DFT results

- MnFeNi<sub>2</sub> in Pmmm, (001)-plane biaxial strain: -1%: AM05 N(E) within ~0.4 eV of E<sub>F</sub> 0.977 states/eV per atom, highest spin magnetic moment among all atomic sites 2.801 Bohr magnetons
- Li<sub>4</sub>MoRu<sub>3</sub>P<sub>4</sub> in Amm2: DFT-PBEsol N(E) within ~0.4 eV of E<sub>F</sub> 0.484 states/eV per atom
- HfNbN<sub>2</sub> in P2/m: DFT-r2SCAN N(E) within ~0.4 eV of E<sub>F</sub> 0.423 states/eV per atom, configurational energy (C2/m ordering taken as zero) 79.05 meV/atom
- Mg6CoNi2 in P2, +2% biaxial strain in the (001) plane: DFT (LDA) N(E) within ~0.4 eV of E<sub>F</sub> 0.698 states/eV per atom, near-E<sub>F</sub> spin polarization -5.59 %, highest spin magnetic moment among all atomic sites 0.577 Bohr magnetons
- MgAl3B8 in Pmmm: DFT-r2SCAN (remark: doubtful) N(E) within ~0.4 eV of E<sub>F</sub> 0.094 states/eV per atom
- TaMo<sub>3</sub>S<sub>8</sub> in Pmm2: DFT (LDA) N(E) within ~0.4 eV of E<sub>F</sub> 0.227 states/eV per atom
- Ag3NbSe4 in Imm2: DFT-PBEsol N(E) within ~0.4 eV of E<sub>F</sub> 0.314 states/eV per atom, configurational energy (P-43m ordering taken as zero) 158.9 meV/atom
- Zr<sub>4</sub>SSe<sub>5</sub>Te<sub>2</sub> in Pm: DFT-PBE N(E) within ~0.4 eV of E<sub>F</sub> 0.450 states/eV per atom
- MoSn<sub>4</sub>S<sub>10</sub> in P-3m1: optB88-vdW (remark: doubtful: the average over energy may be far from the value at the Fermi level itself, and can even change the other way) N(E) within ~0.4 eV of E<sub>F</sub> 0.233 states/eV per atom
- MnFeNi in Cm: vdW-DF N(E) within ~0.4 eV of E<sub>F</sub> 1.333 states/eV per atom, highest spin magnetic moment among all atomic sites 1.952 Bohr magnetons
- Fe<sub>8</sub>Co<sub>5</sub>Ni<sub>3</sub> in P2/m, (001)-plane biaxial strain: +1.6%: DFT-PBE N(E) within ~0.4 eV of E<sub>F</sub> 0.953 states/eV per atom, near-E<sub>F</sub> spin polarization -66.94 %, highest spin magnetic moment among all atomic sites 2.767 Bohr magnetons, strain-induced change in total energy 4.202 meV/atom, average in-plane normal stress (+ tensile, − compressive) 3.841 GPa
- Co<sub>3</sub>PtSiGe in Pm, lattice fixed to that of Co<sub>3</sub>NiSiGe: DFT-PBE N(E) within ~0.4 eV of E<sub>F</sub> 0.754 states/eV per atom, near-E<sub>F</sub> spin polarization -19.83 %, highest spin magnetic moment among all atomic sites 0.657 Bohr magnetons
- HfW<sub>3</sub>Mo<sub>2</sub>N<sub>6</sub> in P-3m1, under 4 GPa: DFT-PBE N(E) within ~0.4 eV of E<sub>F</sub> 0.386 states/eV per atom
- Si<sub>2</sub>GeSb<sub>4</sub> in P2<sub>1</sub>/m: DFT-PBE N(E) within ~0.4 eV of E<sub>F</sub> 0.351 states/eV per atom
- TiTaGeSi<sub>3</sub> in C222: r2SCAN+rVV10 N(E) within ~0.4 eV of E<sub>F</sub> 0.276 states/eV per atom
- polarite (BiPd): WC N(E) within ~0.4 eV of E<sub>F</sub> 0.442 states/eV per atom